## Ni₅Cu₆Zn (space group Cmmm)
r2SCAN results
average net Bader charge per Ni atom: -0.05 e
average net Bader charge per Cu atom: -0.01 e
average net Bader charge per Zn atom: 0.32 e

## AgCu₂SnF₈ (space group C2/m)
r2SCAN+U results
average net Bader charge per Ag atom: 0.81 e
average net Bader charge per Cu atom: 1.16 e
average net Bader charge per Sn atom: 2.82 e
average net Bader charge per F atom: -0.74 e

## Ba₂AuBi₃ (space group Pmm2)
r2SCAN+rVV10 results
average net Bader charge per Ba atom: 1.31 e
average net Bader charge per Au atom: -0.86 e
average net Bader charge per Bi atom: -0.59 e

## MgCoSnF₆ (space group P312)
r2SCAN+U results
average net Bader charge per Mg atom: 1.79 e
average net Bader charge per Co atom: 1.54 e
average net Bader charge per Sn atom: 1.71 e
average net Bader charge per F atom: -0.84 e

## LuRhIn (space group Pnma)
r2SCAN results
average net Bader charge per Lu atom: 1.61 e
average net Bader charge per Rh atom: -1.59 e
average net Bader charge per In atom: -0.02 e

## Y2RhIr3Ge4 (space group P-4m2)
r2SCAN results
average net Bader charge per Y atom: 1.83 e
average net Bader charge per Rh atom: -0.61 e
average net Bader charge per Ir atom: -1.35 e
average net Bader charge per Ge atom: 0.25 e

## NiPaU₂S₅ (space group Cmc2₁)
r2SCAN results
average net Bader charge per Ni atom: 0.20 e
average net Bader charge per Pa atom: 2.01 e
average net Bader charge per U atom: 1.85 e
average net Bader charge per S atom: -1.18 e

## V4FeRu (space group P4/mmm)
r2SCAN results
average net Bader charge per V atom: 0.53 e
average net Bader charge per Fe atom: -0.86 e
average net Bader charge per Ru atom: -1.27 e

## Al₂(SeO₄)₃ (aluminum selenate) (space group Pbcn)
r2SCAN results
average net Bader charge per Al atom: 2.63 e
average net Bader charge per Se atom: 3.15 e
average net Bader charge per O atom: -1.23 e

## KNaPaI₆ (space group P3̄1c)
r2SCAN+rVV10 results
average net Bader charge per K atom: 0.84 e
average net Bader charge per Na atom: 0.87 e
average net Bader charge per Pa atom: 2.13 e
average net Bader charge per I atom: -0.64 e

## Na₃Gd(BO₃)₂ (space group P2₁/c)
r2SCAN results
average net Bader charge per Na atom: 0.88 e
average net Bader charge per Gd atom: 2.20 e
average net Bader charge per B atom: 2.39 e
average net Bader charge per O atom: -1.60 e

## ZnSn₂Br₆ (space group C2/c)
r2SCAN+rVV10 results
average net Bader charge per Zn atom: 1.04 e
average net Bader charge per Sn atom: 1.16 e
average net Bader charge per Br atom: -0.56 e